Relaxed structures from a DFT study of interstitial Mn at the perfect screw dislocation in Si (Fd-3m)

They can include metastable forms and reference structures, such as a clean host or a free molecule. Learned potentials proposed many of the starting structures, and made any amorphous part.

The defect in the dipole's cell (MnSi576, charge +2, net moment 5 μB), relaxed in r2SCAN:
577
Lattice="20.3435 -18.8596 1.9249 19.8426 18.8596 -1.9245 0 0 15.3992" pbc="T T T"
Si 28.893 9.817 -0.957
Si 13.284 8.967 -0.689
Si 26.659 9.077 -0.736
Si 13.278 6.611 -0.625
Si 15.503 9.773 -0.551
Si 24.412 13.009 -0.574
Si 17.76 5.879 -0.46
Si 24.433 5.932 -0.533
Si 19.972 9.042 -0.491
Si 22.192 9.848 -0.534
Si 15.505 12.131 -0.518
Si 22.189 12.205 -0.483
Si 19.977 6.686 -0.448
Si 17.723 12.933 -0.443
Si 17.787 3.525 -0.319
Si 17.703 15.288 -0.311
Si 19.914 16.105 -0.29
Si 13.569 -0.452 0.05
Si 15.733 0.366 -0.027
Si 39.066 0.387 0.01
Si 19.853 18.456 -0.044
Si 5.598 0.441 0.081
Si 24.641 -3.51 0.404
Si 13.503 -2.811 0.36
Si 28.806 0.527 0.377
Si 5.487 2.785 0.359
Si 34.537 3.48 0.388
Si 26.869 -2.712 0.55
Si 32.312 2.667 0.518
Si 11.318 -3.701 0.644
Si 7.719 3.508 0.609
Si 11.308 -6.02 0.718
Si 7.711 5.882 0.705
Si 29.146 -6.676 0.844
Si 30.02 6.673 0.846
Si 30.024 9.034 0.92
Si 9.056 -6.683 1.043
Si 9.926 9.015 0.973
Si 9.925 6.651 1.051
Si 31.359 -5.903 1.183
Si 27.77 6.001 1.164
Si 12.16 9.761 1.191
Si 25.545 9.85 1.238
Si 31.358 -3.525 1.283
Si 27.724 3.678 1.263
Si 14.408 5.847 1.347
Si 25.546 12.215 1.3
Si 6.763 -2.664 1.379
Si 12.203 2.679 1.351
Si 16.63 6.647 1.441
Si 23.319 6.71 1.405
Si 16.625 9.004 1.391
Si 23.318 9.068 1.372
Si 18.845 9.808 1.433
Si 14.38 12.913 1.394
Si 4.545 -3.487 1.501
Si 33.588 -2.801 1.53
Si 25.545 2.793 1.535
Si 14.423 3.488 1.494
Si 21.1 5.906 1.482
Si 18.838 12.163 1.477
Si 21.056 12.969 1.466
Si 10.286 -0.549 1.604
Si 18.91 2.736 1.639
Si 21.12 3.55 1.619
Si 21.029 15.322 1.606
Si 33.485 -0.458 1.821
Si 25.49 0.442 1.848
Si 23.33 -0.389 1.921
Si 2.2 0.416 1.907
Si 12.405 0.355 1.884
Si 18.986 0.387 1.905
Si 35.709 0.364 1.912
Si 16.779 -0.431 1.954
Si 6.676 -0.339 2.028
Si 19.161 -16.122 2.181
Si 21.373 -15.306 2.202
Si 21.273 -3.544 2.211
Si 16.829 -2.784 2.187
Si 21.349 -12.951 2.333
Si 19.086 -6.701 2.339
Si 14.617 -3.588 2.291
Si 23.483 -2.729 2.261
Si 35.66 2.706 2.265
Si 4.363 3.573 2.285
Si 16.889 -12.216 2.372
Si 23.568 -12.15 2.409
Si 16.877 -9.859 2.423
Si 23.565 -9.792 2.441
Si 19.099 -9.057 2.381
Si 14.632 -5.943 2.42
Si 21.305 -5.897 2.35
Si 14.665 -13.018 2.465
Si 25.789 -6.633 2.517
Si 10.155 -2.773 2.512
Si 12.416 -9.088 2.622
Si 25.785 -8.988 2.58
Si 12.417 -6.74 2.63
Si 28.043 -3.504 2.595
Si 31.161 3.494 2.563
Si 28.026 -5.872 2.706
Si 8.813 2.868 2.656
Si 31.158 5.858 2.698
Si 8.711 0.562 2.932
Si 28.787 0.576 2.908
Si 28.894 9.831 2.899
Si 7.935 -5.866 3.035
Si 11.059 5.85 3.045
Si 32.51 -6.747 3.108
Si 28.914 2.885 3.094
Si 26.665 9.075 3.139
Si 7.947 -3.497 3.155
Si 30.248 -2.778 3.228
Si 11.061 3.483 3.184
Si 13.282 6.636 3.231
Si 26.659 6.715 3.151
Si 13.277 8.999 3.167
Si 24.436 5.937 3.327
Si 15.503 9.782 3.3
Si 22.191 9.839 3.312
Si 15.498 12.138 3.331
Si 24.41 12.998 3.264
Si 17.755 5.871 3.388
Si 19.974 6.679 3.397
Si 19.97 9.035 3.355
Si 22.188 12.196 3.363
Si 17.716 12.941 3.409
Si 34.715 -3.591 3.45
Si 3.395 -2.719 3.484
Si 15.562 2.699 3.475
Si 17.777 3.514 3.527
Si 24.442 3.584 3.461
Si 17.694 15.297 3.543
Si 36.927 -2.785 3.553
Si 22.236 2.768 3.564
Si 19.905 16.108 3.565
Si 26.748 -0.354 3.726
Si 3.242 -0.379 3.822
Si 36.879 -0.433 3.787
Si 15.607 0.357 3.831
Si 22.284 0.419 3.832
Si 39.085 0.385 3.835
Si 19.832 18.457 3.832
Si 13.381 -0.458 3.932
Si 20.096 -0.404 3.858
Si 5.407 0.436 3.9
Si 32.508 0.362 3.862
Si 22.497 -16.095 4.101
Si 18.036 -15.342 4.138
Si 17.948 -3.57 4.127
Si 20.159 -2.755 4.105
Si 30.401 -0.564 4.147
Si 24.63 -3.495 4.246
Si 13.49 -2.802 4.209
Si 5.474 2.794 4.21
Si 18.01 -12.987 4.277
Si 24.688 -12.933 4.336
Si 20.231 -12.18 4.267
Si 20.221 -9.823 4.309
Si 15.755 -6.725 4.332
Si 22.435 -6.662 4.3
Si 17.973 -5.924 4.257
Si 34.527 3.492 4.251
Si 13.546 -12.236 4.435
Si 15.76 -9.081 4.364
Si 22.443 -9.02 4.351
Si 24.657 -5.857 4.397
Si 26.849 -2.677 4.367
Si 32.306 2.684 4.391
Si 26.911 -12.153 4.508
Si 13.541 -9.884 4.501
Si 26.91 -9.798 4.521
Si 11.258 -3.524 4.458
Si 7.658 3.684 4.496
Si 11.267 -5.899 4.554
Si 7.67 6.003 4.57
Si 29.148 -6.69 4.696
Si 30.022 6.661 4.687
Si 29.139 -9.048 4.768
Si 9.929 9.024 4.824
Si 30.023 9.024 4.764
Si 9.051 -6.665 4.901
Si 9.922 6.665 4.897
Si 31.399 -6.027 5.019
Si 27.804 5.904 5.032
Si 31.417 -3.709 5.094
Si 27.797 3.534 5.13
Si 12.158 9.775 5.07
Si 25.532 9.87 5.086
Si 6.773 -2.697 5.199
Si 12.213 2.649 5.228
Si 14.408 5.834 5.194
Si 16.626 9.002 5.238
Si 23.312 9.071 5.223
Si 25.533 12.225 5.153
Si 4.552 -3.504 5.338
Si 14.432 3.471 5.347
Si 21.094 5.91 5.332
Si 16.63 6.643 5.29
Si 23.31 6.715 5.255
Si 18.848 9.806 5.281
Si 18.843 12.163 5.322
Si 14.382 12.912 5.255
Si 21.063 12.972 5.312
Si 33.599 -2.813 5.381
Si 25.574 2.791 5.381
Si 8.691 0.531 5.453
Si 18.902 2.738 5.485
Si 21.111 3.556 5.464
Si 21.04 15.328 5.451
Si 33.672 -0.456 5.693
Si 6.572 -0.373 5.733
Si 18.969 0.387 5.733
Si 25.662 0.448 5.661
Si 16.779 -0.434 5.76
Si 23.446 -0.379 5.762
Si 2.197 0.413 5.807
Si 35.835 0.363 5.771
Si 12.302 0.324 5.878
Si 19.168 -16.125 6.024
Si 21.38 -15.315 6.047
Si 16.824 -2.784 6.027
Si 14.614 -3.593 6.135
Si 21.282 -3.534 6.064
Si 23.497 -2.72 6.115
Si 35.682 2.702 6.105
Si 4.359 3.572 6.141
Si 21.355 -12.959 6.181
Si 16.888 -12.21 6.225
Si 19.101 -9.051 6.233
Si 19.091 -6.695 6.192
Si 21.31 -5.89 6.201
Si 14.666 -13.011 6.324
Si 23.574 -12.157 6.258
Si 16.879 -9.853 6.276
Si 23.565 -9.801 6.29
Si 14.632 -5.947 6.261
Si 12.411 -9.085 6.444
Si 25.791 -9.021 6.422
Si 12.409 -6.728 6.432
Si 25.783 -6.659 6.358
Si 28.007 -3.509 6.407
Si 8.822 2.754 6.362
Si 31.133 3.491 6.43
Si 28.007 -5.876 6.546
Si 10.164 -2.882 6.505
Si 31.142 5.86 6.55
Si 30.383 -0.595 6.653
Si 28.892 9.819 6.743
Si 10.268 -0.577 6.782
Si 7.919 -5.861 6.893
Si 30.253 -2.897 6.932
Si 11.042 5.845 6.887
Si 32.505 -6.73 7.006
Si 7.917 -3.496 7.034
Si 11.029 3.478 7.006
Si 26.65 6.731 6.959
Si 13.285 8.966 7.011
Si 26.658 9.08 6.967
Si 28.922 2.78 7.065
Si 13.278 6.61 7.075
Si 15.504 9.772 7.149
Si 24.413 13.007 7.125
Si 17.761 5.879 7.24
Si 24.435 5.936 7.167
Si 19.973 9.042 7.208
Si 22.194 9.847 7.165
Si 15.505 12.13 7.181
Si 22.189 12.205 7.216
Si 34.71 -3.594 7.306
Si 3.416 -2.722 7.325
Si 15.579 2.708 7.334
Si 24.438 3.583 7.292
Si 19.979 6.686 7.25
Si 17.723 12.933 7.257
Si 36.92 -2.784 7.415
Si 22.231 2.769 7.404
Si 17.788 3.525 7.381
Si 17.703 15.287 7.388
Si 19.914 16.104 7.409
Si 32.402 0.325 7.565
Si 22.286 0.418 7.64
Si 13.57 -0.451 7.75
Si 3.373 -0.378 7.68
Si 20.079 -0.404 7.689
Si 26.649 -0.385 7.701
Si 36.874 -0.436 7.686
Si 15.735 0.366 7.673
Si 39.064 0.386 7.712
Si 19.853 18.456 7.657
Si 5.597 0.44 7.781
Si 28.764 0.541 7.89
Si 22.49 -16.093 7.962
Si 18.047 -15.337 7.983
Si 17.939 -3.565 7.974
Si 20.151 -2.754 7.951
Si 18.017 -12.984 8.123
Si 20.235 -12.18 8.113
Si 22.433 -6.667 8.149
Si 17.965 -5.921 8.106
Si 24.634 -3.513 8.094
Si 13.504 -2.81 8.06
Si 5.487 2.785 8.058
Si 34.535 3.475 8.086
Si 24.69 -12.932 8.195
Si 20.223 -9.825 8.156
Si 15.755 -9.079 8.215
Si 22.444 -9.023 8.199
Si 15.746 -6.723 8.183
Si 24.656 -5.871 8.241
Si 26.854 -2.707 8.234
Si 32.317 2.648 8.202
Si 13.531 -12.224 8.286
Si 13.527 -9.861 8.348
Si 11.319 -3.7 8.344
Si 7.718 3.507 8.309
Si 26.905 -12.133 8.406
Si 26.907 -9.782 8.397
Si 11.308 -6.019 8.418
Si 7.711 5.882 8.404
Si 29.143 -6.675 8.538
Si 30.02 6.678 8.54
Si 29.142 -9.04 8.619
Si 30.025 9.036 8.619
Si 9.056 -6.682 8.743
Si 9.926 9.014 8.671
Si 9.925 6.65 8.751
Si 31.358 -5.911 8.886
Si 27.742 3.692 8.939
Si 27.77 6.012 8.868
Si 12.161 9.758 8.892
Si 25.546 9.851 8.94
Si 31.355 -3.535 8.973
Si 14.408 5.846 9.047
Si 25.547 12.216 9.002
Si 6.764 -2.664 9.078
Si 12.203 2.679 9.05
Si 16.63 6.647 9.14
Si 23.318 6.714 9.103
Si 16.625 9.003 9.09
Si 23.317 9.07 9.073
Si 18.845 9.808 9.132
Si 14.381 12.91 9.095
Si 4.546 -3.488 9.2
Si 33.584 -2.807 9.234
Si 25.559 2.816 9.223
Si 14.423 3.488 9.193
Si 21.101 5.907 9.183
Si 18.839 12.163 9.176
Si 21.057 12.968 9.165
Si 10.286 -0.549 9.302
Si 18.911 2.737 9.34
Si 21.122 3.552 9.316
Si 21.03 15.322 9.306
Si 33.476 -0.464 9.511
Si 25.494 0.465 9.524
Si 23.337 -0.385 9.624
Si 2.2 0.416 9.607
Si 12.405 0.355 9.584
Si 18.986 0.388 9.606
Si 35.702 0.36 9.615
Si 16.779 -0.431 9.656
Si 6.677 -0.339 9.728
Si 19.161 -16.122 9.879
Si 21.372 -15.307 9.902
Si 21.273 -3.542 9.909
Si 16.83 -2.783 9.886
Si 21.349 -12.952 10.032
Si 19.086 -6.701 10.038
Si 21.305 -5.896 10.049
Si 14.618 -3.588 9.99
Si 23.485 -2.729 9.955
Si 35.662 2.703 9.961
Si 4.363 3.573 9.985
Si 16.887 -12.218 10.071
Si 23.567 -12.151 10.108
Si 16.876 -9.86 10.122
Si 23.564 -9.793 10.14
Si 19.098 -9.057 10.081
Si 14.633 -5.942 10.119
Si 14.663 -13.023 10.16
Si 25.785 -6.636 10.213
Si 10.155 -2.772 10.211
Si 31.168 3.482 10.247
Si 12.417 -9.087 10.321
Si 25.784 -8.991 10.278
Si 12.418 -6.738 10.329
Si 28.023 -3.507 10.278
Si 28.021 -5.878 10.404
Si 28.81 0.543 10.422
Si 8.813 2.868 10.355
Si 31.156 5.85 10.387
Si 8.711 0.562 10.632
Si 28.895 9.833 10.597
Si 7.935 -5.865 10.735
Si 11.059 5.849 10.744
Si 32.511 -6.751 10.808
Si 28.917 2.86 10.77
Si 26.658 6.719 10.848
Si 26.667 9.08 10.846
Si 7.947 -3.496 10.854
Si 30.229 -2.803 10.92
Si 11.061 3.483 10.884
Si 13.282 6.635 10.931
Si 13.278 8.998 10.867
Si 24.434 5.944 11.028
Si 15.504 9.781 11
Si 22.19 9.841 11.013
Si 15.499 12.137 11.031
Si 24.409 12.999 10.965
Si 34.717 -3.594 11.149
Si 24.443 3.591 11.146
Si 17.754 5.871 11.088
Si 19.972 6.68 11.097
Si 19.969 9.036 11.055
Si 22.187 12.197 11.064
Si 17.718 12.941 11.109
Si 3.396 -2.719 11.182
Si 15.561 2.699 11.175
Si 17.776 3.515 11.226
Si 17.696 15.296 11.242
Si 36.928 -2.786 11.253
Si 22.237 2.771 11.265
Si 19.907 16.108 11.264
Si 26.755 -0.387 11.39
Si 3.243 -0.379 11.521
Si 36.878 -0.434 11.486
Si 15.604 0.357 11.53
Si 22.287 0.421 11.529
Si 39.085 0.385 11.536
Si 19.834 18.458 11.531
Si 13.379 -0.458 11.631
Si 20.096 -0.405 11.561
Si 5.408 0.436 11.599
Si 32.507 0.366 11.566
Si 22.497 -16.095 11.801
Si 18.037 -15.344 11.838
Si 17.947 -3.571 11.826
Si 20.159 -2.756 11.805
Si 30.389 -0.569 11.782
Si 24.62 -3.502 11.943
Si 13.489 -2.802 11.909
Si 5.474 2.794 11.91
Si 34.535 3.493 11.948
Si 18.01 -12.988 11.975
Si 24.688 -12.933 12.036
Si 20.23 -12.181 11.967
Si 20.22 -9.824 12.008
Si 15.754 -6.726 12.032
Si 22.433 -6.663 11.999
Si 17.973 -5.925 11.957
Si 13.545 -12.242 12.131
Si 15.759 -9.084 12.063
Si 22.443 -9.021 12.051
Si 24.658 -5.863 12.096
Si 26.846 -2.701 12.075
Si 32.312 2.687 12.082
Si 26.911 -12.153 12.207
Si 13.54 -9.888 12.199
Si 26.91 -9.798 12.22
Si 11.258 -3.524 12.158
Si 7.659 3.684 12.195
Si 11.267 -5.899 12.254
Si 7.67 6.003 12.27
Si 29.147 -6.691 12.393
Si 30.036 6.662 12.381
Si 29.139 -9.049 12.466
Si 9.93 9.024 12.523
Si 30.022 9.026 12.462
Si 9.051 -6.663 12.601
Si 9.922 6.665 12.596
Si 31.399 -6.027 12.717
Si 27.818 5.919 12.731
Si 31.418 -3.705 12.789
Si 27.797 3.531 12.824
Si 12.158 9.776 12.769
Si 25.53 9.874 12.787
Si 6.773 -2.696 12.899
Si 12.213 2.649 12.928
Si 14.407 5.833 12.894
Si 16.626 9.001 12.939
Si 23.311 9.072 12.924
Si 25.532 12.228 12.854
Si 4.552 -3.503 13.038
Si 14.431 3.471 13.047
Si 21.091 5.911 13.032
Si 16.629 6.642 12.99
Si 23.307 6.716 12.956
Si 18.848 9.807 12.981
Si 18.843 12.164 13.022
Si 14.383 12.912 12.953
Si 21.063 12.972 13.012
Si 33.601 -2.815 13.079
Mn 28.412 0.799 13.103
Si 25.56 2.801 13.08
Si 8.691 0.532 13.152
Si 18.9 2.738 13.184
Si 21.109 3.557 13.163
Si 21.041 15.329 13.151
Si 33.668 -0.458 13.395
Si 6.573 -0.372 13.433
Si 18.965 0.387 13.431
Si 25.662 0.449 13.367
Si 16.775 -0.434 13.458
Si 23.434 -0.398 13.462
Si 2.199 0.414 13.506
Si 35.834 0.363 13.47
Si 12.301 0.324 13.577
Si 19.169 -16.125 13.724
Si 21.38 -15.315 13.748
Si 16.823 -2.784 13.727
Si 14.613 -3.593 13.835
Si 21.279 -3.535 13.765
Si 23.501 -2.734 13.821
Si 35.681 2.703 13.807
Si 4.36 3.573 13.841
Si 21.355 -12.959 13.88
Si 16.889 -12.21 13.924
Si 19.101 -9.051 13.933
Si 19.09 -6.695 13.892
Si 21.311 -5.891 13.902
Si 14.667 -13.011 14.022
Si 23.574 -12.157 13.958
Si 16.879 -9.853 13.975
Si 23.565 -9.801 13.99
Si 14.632 -5.948 13.96
Si 12.412 -9.087 14.142
Si 25.792 -9.021 14.123
Si 12.409 -6.729 14.131
Si 25.783 -6.659 14.06
Si 28.005 -3.516 14.115
Si 8.822 2.754 14.062
Si 31.152 3.498 14.12
Si 28.01 -5.884 14.249
Si 10.164 -2.882 14.204
Si 31.144 5.867 14.253
Si 30.386 -0.584 14.421
Si 10.267 -0.577 14.482
Si 7.918 -5.861 14.594
Si 30.25 -2.9 14.625
Si 11.042 5.846 14.587
Si 32.505 -6.727 14.706
Si 7.916 -3.496 14.734
Si 11.029 3.478 14.706
Si 26.649 6.725 14.66
Si 28.955 2.779 14.801
Si 34.713 -3.594 15.006
Si 3.416 -2.72 15.025
Si 15.578 2.707 15.033
Si 24.434 3.578 15.007
Si 36.923 -2.783 15.113
Si 22.225 2.768 15.102
Si 22.284 0.417 15.343
Si 32.42 0.351 15.272
Si 3.373 -0.377 15.38
Si 20.076 -0.407 15.383
Si 26.676 -0.383 15.422
Si 36.877 -0.435 15.384
Si 22.491 -16.092 15.662
Si 18.048 -15.337 15.683
Si 17.938 -3.565 15.673
Si 20.15 -2.755 15.652
Si 18.017 -12.983 15.823
Si 20.235 -12.179 15.812
Si 17.965 -5.921 15.806
Si 24.69 -12.931 15.895
Si 20.224 -9.824 15.856
Si 15.755 -9.08 15.915
Si 22.445 -9.022 15.899
Si 15.745 -6.723 15.883
Si 22.436 -6.665 15.85
Si 24.661 -5.869 15.945
Si 13.537 -12.224 15.986
Si 13.526 -9.86 16.048
Si 26.906 -12.132 16.106
Si 26.908 -9.781 16.098
Si 29.144 -9.04 16.319
